[optB86b-vdW] MgSiO3 [P21/c], under biaxial strain of +2% in the (100) plane: effective mass of electrons = 0.44 mₑ
[TASK] Bi2Si3Se9 [P63/m]: effective mass of electrons = 0.73 mₑ
[mTASK] B2S2O9 [C2], under biaxial strain of +1% in the (001) plane: effective mass of electrons = 0.94 mₑ
[HSE03] KLiWO4 [I-4]: effective mass of electrons = 0.74 mₑ
[DFT-r2SCAN] Ag2CdGeS2Se2 [Fmm2]: effective mass of electrons = 0.10 mₑ
[DFT-PBEsol] HgZn3S2Se2 [R3m] (remark: doubtful: the gap is so narrow that the bands may be inverted): effective mass of electrons = 0.06 mₑ
[TASK] ZrPtS4 [P2/m], -0.5% [001] uniaxial strain: effective mass of electrons = 0.49 mₑ
[TASK] C17H22B10 [P-1], under 1 GPa pressure (remark: doubtful): effective mass of electrons = 4.96 mₑ
[r²SCAN+D3(BJ)] C14H14N4O4 [P-1], under biaxial strain of +3% in the (100) plane (remark: doubtful): effective mass of electrons = 4.87 mₑ
[BEEF-vdW] Au2HgSiS3Se [Cm] (remark: doubtful: it relaxed to a cell whose proportions differ from the given one's by over 8%): effective mass of electrons = 0.55 mₑ
[DFT-r2SCAN] Mg2HfZrN4 [P2/m] (remark: doubtful): effective mass of electrons = 0.37 mₑ
[r²SCAN+D3(BJ)] Mo2S2SeTe [P3m1], under biaxial strain of -1% in the (0001) plane: effective mass of electrons = 0.57 mₑ
[DFT-r2SCAN] BaSrNb4O12 [P2/m], +1.2% biaxial strain in the (100) plane: effective mass of electrons = 0.82 mₑ
[GLLB-SC] SiSSe [P21/c], -2% [001] uniaxial strain (remark: doubtful): effective mass of electrons = 0.72 mₑ
[MGGAC] InTeCl [C2/m] (remark: doubtful: the cells may differ in a second way, such as a distortion that only some of them made, so their differences needn't come from the stated change): effective mass of electrons = 0.53 mₑ
[DFT (LDA)] ZnCdTe2 [P-4m2], -1.5% [110] uniaxial strain: effective mass of electrons = 0.06 mₑ
[rev-vdW-DF2] PbAs2S4 [R-3m]: effective mass of electrons = 0.21 mₑ
[DFT-PBEsol] BiNbO4 [Cmc21] (remark: doubtful): effective mass of electrons = 0.77 mₑ
[DFT-PBEsol] Be2Cd3SSe4 [Imm2]: effective mass of electrons = 0.14 mₑ
[r²SCAN+rVV10] C4H4AlI3N2 [P-1], using the C4H4GaI3N2 cell parameters (remark: doubtful): effective mass of electrons = 4.57 mₑ
[DFT-PBEsol] Lu3YO6 [R-3], on the lattice of Lu3ScO6: effective mass of electrons = 0.43 mₑ
[mBJ] K2H2Te [C2/c] (remark: doubtful): effective mass of electrons = 0.67 mₑ
[DFT-r2SCAN] Ba2ScBiHf2O9 [Cmmm]: effective mass of electrons = 0.66 mₑ
[r²SCAN+D4] C6H5FN2 [P-1], under 1.5 GPa pressure (remark: doubtful): effective mass of electrons = 5.81 mₑ